Crystal & Case & Functional & Remark & Area-normalised count of contacts from film oxygen to electrode tungsten [per nm²] & Minimum O(film)–W(electrode) interatomic distance d$_{min}$ [Å] & Mean interfacial bond length between film O and electrode W [Å] & Area-normalised count of contacts from film zirconium to electrode tungsten [per nm²] & Minimum Zr(film)–W(electrode) interatomic distance d$_{min}$ [Å] & Mean interfacial bond length between film Zr and electrode W [Å] \\
\hline
shorted FeCAP made of (111)-oriented Pca21 Hf$_{0.5}$Zr$_{0.5}$O$_2$ and Ru(0001) electrodes & 6 cation planes thick, ordered alloy, hcp Ru strained to fit the film, abrupt single-domain model, polarization counted from cubic fluorite, with W in place of the metal of the electrode's first plane at its top interface, polarized toward the top interface, at the interface that the polarization points toward & r2SCAN+rVV10 & not checked against measurements; the film became distorted at an interface & 17.7 & 2.16 & 2.25 & 19.9 & 2.82 & 3.36 \\